MgO<sub>2</sub> (Pa-3), Sb-for-Mg substitution (Sb<sub>Mg</sub>), sublattice concentration 1/16
functional: mBJ
total spin magnetic moment of the cell: 1 μB
highest spin moment of any atom: 0.094 μB

Al<sub>2</sub>B<sub>4</sub>N<sub>3</sub>P<sub>3</sub> (C222), neutral N vacancy defect (Vac<sub>N</sub>) (next to 2 B), 48-atom supercell
functional: DFT (r2SCAN)
total spin magnetic moment of the cell: 0.926 μB
highest spin moment of any atom: 0.103 μB

Cr4GeC2As (P-6m2), P substituting for C, 1 in 8
functional: hybrid DFT (HSE06)
remark: doubtful
total spin magnetic moment of the cell: 44.17 μB

AgAlO2 (P63/mmc), Pt substituting for Ag, 1 in 8
functional: SCAN+rVV10
remark: doubtful
total spin magnetic moment of the cell: 0.254 μB
highest spin moment of any atom: 0.098 μB

Mg<sub>3</sub>Zn<sub>4</sub>S<sub>7</sub> (Cm), neutral Mg vacancy defect (Vac<sub>Mg</sub>) (site 1 of 3), 42-atom supercell
functional: AM05+SOC
remark: doubtful: the moment doesn't fit the electron count, so bands are partly filled on this k-mesh
total spin magnetic moment of the cell: 1.629 μB
highest spin moment of any atom: 0.210 μB
largest magnitude of the atomic orbital moment μ<sub>L</sub>: 0.005 μB

La<sub>3</sub>NbO<sub>7</sub> (Pnma), Sr-for-La substitution (Sr<sub>La</sub>) (6-fold site), sublattice concentration 1/12
functional: DFT (PBEsol)
remark: doubtful
total spin magnetic moment of the cell: 0.663 μB
highest spin moment of any atom: 0.064 μB

KBaSb (F-43m), Te-for-Sb substitution (Te<sub>Sb</sub>), sublattice concentration 1/8
functional: PBEsol+D3(BJ)
remark: doubtful
total spin magnetic moment of the cell: 0.245 μB
highest spin moment of any atom: 0.021 μB

BeZnS2 (Pna21), neutral Zn vacancy, 32-atom cell
functional: DFT (r2SCAN)
remark: doubtful: the moment doesn't fit the electron count, so bands are partly filled on this k-mesh
total spin magnetic moment of the cell: 1.889 μB
highest spin moment of any atom: 0.224 μB